MgAu<sub>2</sub>SiSe<sub>4</sub> (space group Pmn2<sub>1</sub>, No. 31) / SOGGA11 / CBM effective mass: 0.46 m0
Hg<sub>3</sub>Zn<sub>2</sub>Se<sub>2</sub>Te<sub>3</sub> (space group Imm2, No. 44) / TASK (remark: doubtful: the gap is so narrow that the bands may be inverted) / CBM effective mass: 0.04 m0